| crystal | symmetry | system | functional | calculated smallest direct gap [eV] |
|---|---|---|---|---|
| Ca$_4$N$_2$HCl | R-3m, #166 | at the lattice parameters of Sr$_4$N$_2$HCl | r2SCAN meta-GGA | 2.744 |